Compound	Symmetry	Case	Functional	Remark	Result
clean Ru(0001) surface	-	reaction CoCp(CO)2 → C7H4CoO2* + H* (by C-H scission; CoCp(CO)2 = dicarbonyl(cyclopentadienyl)cobalt) at a full inhibitor layer of (dimethylamino)trimethylsilane (bound by SiMe3(NMe2) → SiC5H14N* + ½ H2; 1.9 per nm²), slab cell with a surface area of 1.57 nm²	rev-vdW-DF2//r2SCAN+rVV10	not checked against measurements; the inhibitors move aside, over an unknown barrier; the top may be a constrained point on the way into the layer	transition-state energy (relative to the separated reactants) 0.69 eV; shift of the transition-state energy by the inhibitor (inhibited less uninhibited surface, each at its best site) 3.41 eV
amorphous InGaZnO4 of low density (5.24 g/cm³)	-	Zn atom (bonded to 3 O; 3.10 Å from the defect) at interstitial H (charge -1; as a hydroxyl; nearest metals Ga at 2.5 Å, In at 2.8 Å, Zn at 3.1 Å, Ga at 3.2 Å and Zn at 5.4 Å)	LAK on r2SCAN geometries	such values missed their lab check; a learned potential made the glass; it may ionize in a larger cell; metals trap two of the electrons, and in HSE06 such forms are almost never as stable as charge +1; includes a lasting rearrangement of the glass	quadrupole coupling C_Q of ⁶⁷Zn 58.8 MHz
α-cristobalite SiO2(101) with 4.9 single silanols per nm²	-	etch step (*O)3SnF + HF(g) + H2O(g) → (*O)2SnF2···*OH + H2O(g) (HF adding across the Sn-O back bond, with H2O as the proton's relay; Sn in place of the reacting Si atom), 1.63 nm² cell	HSE06-D3(BJ)//r2SCAN+rVV10 with a CCSD(T) cluster correction	r2SCAN+rVV10 missed its lab check on barriers; no saddle was found; the barrier from the intact adsorbed state is unknown	overall barrier (largest rise from any state to a later one, desorption included) 0.70 eV
monoclinic HfO2	P21/c	Tc on Hf's site, net spin 2 μB at charge -1 and 1 μB at charge -2	HISS	-	mass-weighted displacement ΔQ between the charge states (-1/-2) 1.60 amu^½ Å; largest displacement of an atom between the charge states (-1/-2) 0.11 Å